| crystal | symmetry | system | functional | remark | result |
|---|---|---|---|---|---|
| Mn14FeCo | P4/mmm, #123 | substitutional chromium on the manganese site (Cr(Mn)) (site 1 of 5), 1 in every 28 substituted | r2SCAN | doubtful: it relaxed to a cell whose proportions differ from the given one's by over 8% | substitution energy E_sub 0.70 eV |
| Zr3RhCu2Al3 | P31m | neutral Al vacancy, 27-atom cell | AM05 | - | electronic DOS in a window of about ±0.4 eV centered on the Fermi energy 0.786 states/eV per atom |
| hexagonal diamond Si | P6_3/mmc, #194 | cadmium substitutional (Cd(Si)), 1 in every 48 substituted | r2SCAN | - | substitution energy E_sub 2.39 eV |
| VNi2Al3 | P4/mmm, #123 | (110) face, thickness t = 5.9 Å | WC | doubtful | electron work function 4.39 eV |
| Ti2WCu | P4/mmm, #123 | (110) face, thickness t = 6.7 Å | r2SCAN+SOC | - | electron work function 4.47 eV |
| ordered Cs0.4Li0.6At | C2/m, #12 | (010) face, thickness t = 9.6 Å | TASK | - | E_vac − E_VBM 5.74 eV |
| Mg2LaAu4Zn | R-3m, #166 | (10-10) face, thickness t = 6.5 Å | MS-PBEl | - | electron work function 3.43 eV |
| Ca2NH | Fd-3m | (001) surface, 12.5 Å film | r2SCAN+D3(BJ) | - | E_vac − E_VBM 3.06 eV |
| Pb3CdSeTe3 | Pmmm, #47 | neutral vacant lead site (Va(Pb)) (site 2 of 2), supercell size: 32 atoms | B1WC | doubtful | calculated largest gap near EF 0.315 eV; calculated energy separation between the highest filled and lowest empty states 0.315 eV |
| La2RhNiB2N2 | P-4m2 | neutral N vacancy, 32-atom cell | r2SCAN | - | electronic DOS in a window of about ±0.4 eV centered on the Fermi energy 0.332 states/eV per atom |
| Al2Te2ClI | P1, #1 | - | HSE06+D3 | - | cell length a 4.089 Å; unit cell dimension b 6.707 Å; unit cell dimension c 8.238 Å; ρ 3.579 g/cc; mean nearest-neighbor separation 2.412 Å; average Cl nearest-neighbor distance 2.102 Å |
| GaAl2PAs2 | Immm, #71 | - | r2SCAN | - | formation energy from the elements -0.21 eV/atom |
| Y6GaTe5 | C2/m | neutral Te vacancy (site 2 of 3), 36-atom cell | LDA | - | electronic DOS in a window of about ±0.4 eV centered on the Fermi energy 0.482 states/eV per atom |
| Sc6AlSn | P4/mmm, #123 | neutral aluminum-on-scandium antisite (Al(Sc)) (next to 8 Sc and 4 Sn), 32-atom cell, chemical potentials of the pure elements | PBEsol | - | E_form -0.25 eV |
| Ti4AlC2S | P-6m2, #187 | - | rev-vdW-DF2 | - | electronic DOS in a window of about ±0.4 eV centered on the Fermi energy 0.346 states/eV per atom |
| PtAg2Cu3 | Pmmm, #47 | substitutional zinc on the silver site (Zn(Ag)), 1 in every 12 substituted | r2SCAN | - | cell length a 2.763 Å; unit cell dimension b 3.698 Å; unit cell dimension c 8.244 Å; avg. dopant–NN distance (12 neighbors) 2.705 Å; change in average atomic volume -0.732 % |